Formula & Space group & Method & Remark & Formation energy referenced to the P3m1 phases of ScSnGeSbSe5 and ScSnGeSbS5 [meV per atom] \\
\hline
ScSnGeSbSeS4 & P3m1 & HSE & doubtful: it includes the strain energy of another functional's geometry & 28.90 \\